Simulation summary

With HSE, we obtain for the (110) surface of TiNbRu2 (space group P4/mmm) (8.6 Å film) a workfunction of 4.6 eV.
With PBEsol+DMFT, we obtain for the tetragonal Mn-Pd-Ga compound MnPd2Ga (1 0 0) surface (space group I4/mmm) (t_film = 4.0 Å) a calculated electronic band gap of 0.0 eV.
Calculations on Ba2SnBi2 (space group P4/mbm) with BEEF-vdW yield a density of states N(E) averaged over approximately EF ± 0.4 eV of 0.491 states/eV per atom.
Calculations on monoclinic CuWS4 (copper tungsten sulfide) (space group C2/c) with rev-vdW-DF2 yield a calculated electronic band gap of 0.0 eV.